r2SCAN+rVV10 gives a C atom (bonded to O and Co) of intact adsorbed CoCp(CO)2 on clean CoSi₂(111) surface with Si–Co–Si trilayer termination (adsorption density 0.91 nm⁻²) (remark: partly dissociated, with a bond stretched by over 18%) a length of the C–O bond of 1.14 Å, a length of the C–Co bond of 1.73 Å and a z − z(top heavy atom of the adsorbate-free surface) of 2.4 Å.

vdW-DF2 gives 2,2,6,6-tetramethyl-3,5-heptanedione (enol) adsorbed on bare W(110) (not dissociated, surface concentration 0.67E14 cm-2) (remark: the same calculation in r2SCAN+rVV10 missed its lab check) an adsorption energy E_ads (negative = exothermic) of -1.22 eV.